According to WC, Tl3AsSeS2 in Cm (remark: doubtful: the cell and its end members may not have kept one structure) has a ΔE_mix vs. R3m Tl3AsS3 and R3m Tl3AsSe3 of -0.147 meV per atom.